Computed values

Within r2SCAN+rVV10, the reaction O-H* + Si2Cl6 + NMe3 → O-Si(SiCl3)Cl2* + NMe3·HCl (first ligand exchange; SiCl3 = trichlorosilyl) on α-cristobalite SiO2(101) with 4.9 single silanols per nm² (1.63 nm² cell) (remark: other bonds change too; the relay never takes the proton) is found to have a zero-point correction to the activation barrier (from an intermediate) of -0.07 eV and a change in zero-point energy from the separated reactants to the transition state of -0.02 eV.